Simulation summary

According to PET-OMAD-S+D3(BJ) (machine-learned potential), a neutral gallium monovacancy (next to 2 As, 1 P and 1 Sb) in AsGa<sub>4</sub>P<sub>2</sub>Sb [Pm] (32-atom supercell, referenced to the pure elements) has a formation energy of 2.06 eV.
At the SG4 level, a CsI<sub>5</sub>Rb<sub>4</sub>(11-20) slab [R-3m] (7.8 Å slab) (remark: doubtful: it includes the strain energy of another functional's geometry) shows a surface energy of 0.15 J/m².
According to rev-vdW-DF2, a sheet of Sn2SSe3 [P2/m] (1 layer) (remark: doubtful) has an electron affinity of 5.57 eV.
At the r2SCAN level, the (001) surface of Pt2Ni8Ga [C2/m] (10.9 Å film) shows a surface energy of 2.44 J/m².
According to PBEsol, a Br<sub>2</sub>GeI<sub>2</sub>Rb<sub>2</sub>(001) slab [I4/mmm] (9.1 Å slab) has a surface energy of 0.07 J/m².
At the HISS level, La<sub>2</sub>P<sub>2</sub>PdPt [P-6m2] shows a density of states within about 0.4 eV of the Fermi level of 0.224 states/eV per atom.
At the PBEsol level, an Ag<sub>2</sub>AlCo<sub>3</sub>(100) slab [C2/m] (8.1 Å slab) shows a density of states within about 0.2 eV of the Fermi level of 1.026 states/eV per atom, a spin polarisation near the Fermi level of -66.14 % and a largest spin moment on one atom of 1.679 μB.
According to PBEsol, AlRu<sub>2</sub>W [Fm-3m] has a lowest optical phonon at the zone centre (negative if imaginary) of 146.7 cm⁻¹.
At the HISS level, an Ag<sub>8</sub>Pd(110) slab [I4/mmm] (12.1 Å slab) shows a calculated band gap of 0.00 eV.
At the PBEsol level, silver at the aluminum position in D03-ordered AlFe<sub>3</sub> (1 out of 8) shows a lattice constant a of 5.688 Å, a mean distance from the doped site to its 8 nearest neighbours of 2.520 Å and a change in volume per atom of 1.583 %.
According to TM, Al<sub>3</sub>Cu [I4/mmm] has a density of states within about 0.4 eV of the Fermi level of 0.375 states/eV per atom.
At the HSE06 level, a CaSnSr(110) slab [F-43m] (10.9 Å slab) shows a surface energy of 0.57 J/m².
At the BEEF-vdW level, Ni4AgAl5 [P4/mmm] shows a density of states within about 0.2 eV of the Fermi level of 0.367 states/eV per atom.
According to MACE-MPA-0 (machine-learned potential), Hf<sub>5</sub>In [P-62m] has a lowest optical phonon at the zone centre (negative if imaginary) of 48.64 cm⁻¹.
At the r2SCAN level, rhodium at the lead position in B1 PbS (1 out of 16) (remark: doubtful) shows a substitution energy of 2.49 eV.
At the HISS level, an Al<sub>5</sub>Cu(101) slab [P4/mmm] (13.6 Å slab) (remark: doubtful) shows a density of states within about 0.2 eV of the Fermi level of 0.344 states/eV per atom.
According to PBEsol, Al<sub>3</sub>Y<sub>2</sub> [Cmcm] has a formation energy of -0.48 eV per atom.
According to LAK, a neutral tin interstitial in B<sub>12</sub>CaSn [Fm-3m] (56-atom supercell, referenced to the pure elements) (remark: doubtful: it includes the strain energy of another functional's geometry) has a formation energy of 6.52 eV.
According to r2SCAN, the (100) surface of SrScPt2Zn [I-4m2] (6.3 Å film) has a work function of 3.52 eV.
According to r2SCAN, antimony at the germanium position in GeN<sub>4</sub>SnZn<sub>2</sub> [I-4] (1 out of 5) has a lattice constant a of 4.680 Å, a lattice constant c of 9.278 Å, a mean distance from the doped site to its 4 nearest neighbours of 2.021 Å and a change in volume per atom of 2.334 %.
At the LDA level, an As<sub>3</sub>BGa<sub>2</sub>(100) slab [I-4m2] (5.6 Å slab) shows a work function of 5.17 eV.
At the PBEsol level, an AgFe<sub>2</sub>Pd<sub>6</sub>(001) slab [C2/m] (7.6 Å slab) shows a net magnetic moment of 0.98 μB per atom.
At the HSE06 level, iron at the chromium position in BaCrS<sub>2</sub> [P4/nmm] (1 out of 8) shows a calculated widest gap near the Fermi level of 1.756 eV, a calculated gap between filled and empty levels of 1.756 eV, a net spin moment of the cell of 0.000 μB and a largest spin moment on one atom of 3.474 μB.
At the rVV10 level, a two-dimensional crystal of Br<sub>2</sub>S<sub>2</sub>Zr [C2/m] (2L) shows an ionization potential of 6.25 eV.
According to r2SCAN, Hg<sub>3</sub>MgS<sub>3</sub>Se [R3m] has a formation energy of -0.58 eV per atom.
At the HSE06 level, a neutral As interstitial in LaY3As4 [Cmmm] (48-atom cell, from the pure elements) (remark: doubtful: it includes the strain energy of another functional's geometry) shows a formation energy of 2.79 eV.
According to HSE06, Al<sub>3</sub>InP<sub>3</sub>Sb [R3m] has a lattice constant a of 4.063 Å, a lattice constant c of 39.97 Å, a density of 3.579 g/cm³, a mean distance to the nearest neighbour of 2.431 Å and a shortest distance between two atoms of 2.359 Å.
According to LDA, B substituting for N in ZrMo2N3 [P63/mcm] (16.7% B) has a density of states within about 0.4 eV of the Fermi level of 0.358 states/eV per atom.
According to r2SCAN, La4Fe2AlGaC2 [I4/mmm] has a net magnetic moment of 0.27 μB per atom.
At the rev-vdW-DF2 level, a neutral tellurium monovacancy (site 7 of 9) in a sheet of Hf<sub>4</sub>STe<sub>9</sub>Zr (30-atom supercell, referenced to the pure elements) (remark: doubtful: it includes the strain energy of another functional's geometry) shows a formation energy of 2.80 eV.
According to HSE06, a Br<sub>3</sub>CsSr(10-11) slab [R-3] (13.4 Å slab) has an electron affinity of 1.57 eV.
According to SevenNet-l3i5 (machine-learned potential), mercury at the thallium position (6-fold site) in Cl<sub>9</sub>Nb<sub>2</sub>S<sub>4</sub>Tl<sub>5</sub> [Immm] (1 out of 10) (remark: doubtful: it relaxed to a cell whose proportions differ from the given one's by over 8%) has a substitution energy of 1.26 eV.